Computed values

We ran r2SCAN on an O vacancy with added 2 H near the interface of SiO2 on the polar faces of 4H-SiC (0.7 Å into the amorphous SiO2 from interface 2, the C face, (000-1), of 4H-SiC against SiO2) (remark: one site in one model; a metastable level in HSE06; the passivant doesn't stay bonded at the defect; its depth differs with its charge; the same calculation in HSE06 missed its lab check) and found that its (+2/+1) charge transition level above the VBM of 4H-SiC is 1.20 eV.